Computed values

Calculations on Cd substituting for Al (next to 6 Ag, 7 Al and 1 Y) in YAg5Al7 [C2] (1 in 14) with r²SCAN yield a substitution energy of 0.04 eV. With MS-B86bl, we obtain for S incorporated on the P sublattice (S_P) in monoclinic ordered InP0.25As0.75 [Pm, no. 6] (1 in 4) (remark: doubtful: it includes the strain energy of another functional's geometry) a substitution energy of -0.07 eV. Calculations on W incorporated on the Ti sublattice (W_Ti) in cubic SrTiO3 [Pm-3m, no. 221] (1 in 8) with r²SCAN (remark: doubtful) yield a substitution energy of 3.88 eV. Calculations on Li incorporated on the In sublattice (Li_In) in delafossite CuInO2 (1 in 7) with r²SCAN yield a substitution energy of 1.33 eV. Calculations on Cd incorporated on the Ag sublattice (Cd_Ag) in tetragonal AgInSn2 [P4/mmm, no. 123] (1 in 9) with GGA-PBEsol yield a substitution energy of 0.05 eV. With r²SCAN, we obtain for Te incorporated on the I sublattice (Te_I) (next to 1 Bi, 4 I, 4 O and 4 Y) in a sheet of YBiO2I2 (1 in 8) a substitution energy of 2.22 eV. With MACE-MPA-0+D3(BJ) (machine-learned potential), we obtain for S substituting for I (next to 3 Cs, 1 In and 2 Rb) in Cs2RbInI4 [P2/m] (1 in 16) a substitution energy of 1.56 eV. With HSE, we obtain for Sb incorporated on the Te sublattice (Sb_Te) (4-fold site) in orthorhombic Tl2SnTe5 [Fmmm, no. 69] (1 in 20) (remark: doubtful: it includes the strain energy of another functional's geometry) a substitution energy of 0.28 eV. With rVV10, we obtain for Te incorporated on the Se sublattice (Te_Se) (next to 2 Ir and 1 Ni) in monoclinic IrNiSe4 [C2/m, no. 12] (1 in 24) a substitution energy of 0.24 eV. With LDA, we obtain for Sn incorporated on the Al sublattice (Sn_Al) in NiAl2O4 spinel (1 in 16) (remark: doubtful: it includes the strain energy of another functional's geometry) a substitution energy of 5.20 eV. Calculations on In incorporated on the Al sublattice (In_Al) in tetragonal Al2Se3 [I4_1md, no. 109] (1 in 16) with PBEsol+D3(BJ) (remark: doubtful: it includes the strain energy of another functional's geometry) yield a substitution energy of 0.84 eV. With GGA-PBEsol, we obtain for Sn substituting for Sb (site 3 of 3) in In3Ga2Sb5 [F222] (1 in 15) a substitution energy of 0.65 eV.